Calculated properties

bare Mo(110), reaction C8H20NSi* → CH2* + C7H18NSi* at a full inhibitor layer of butyl(dimethylamino)dimethylsilane (bound by SiMe2(nBu)(NMe2) → SiC8H20N* + ½ H2; 2.0 per nm²), 1.54 nm² cell
functional: r2SCAN+rVV10
remark: this method missed its lab check on layers' densities and losses; the products may lie far above their lowest places
ΔE<sub>rxn</sub> (adsorbed products): -0.30 eV

amorphous HfO<sub>2</sub> with 6.7 OH/nm², reaction [C4H9S]* + HfCpCl3 → Cl* + [C4H9S]Hf(C5H5)Cl2 (HfCpCl3 = trichloro(cyclopentadienyl)hafnium) at a full inhibitor layer of butanethiol (bound by BuSH + OH* → C4H9S* + H2O; 3.3 per nm²), less one molecule per cell,, lateral cell area: 1.19 nm²
functional: r2SCAN+rVV10
remark: an unconfirmed saddle; one patch of a glass that a learned potential made
d<sub>short</sub>(Hf-S) of the reacting pairs at the TS: 2.72 Å
longer forming-or-breaking Hf-S distance at the TS: 3.26 Å
d<sub>short</sub>(Cl-Hf) of the reacting pairs at the TS: 2.70 Å
longer forming-or-breaking Cl-Hf distance at the TS: 3.56 Å